Computed values

Crystal, Symmetry, System, Theory, Average distance between the defect Li atom and 2 neighboring O atoms [angstrom], d(O–O) at the defect [angstrom]
monoclinic zirconia, P2_1/c, "lithium atom occupying a zirconium lattice site, q = -1, point group C1", RPBE at r2SCAN's lattice, 1.989, 1.488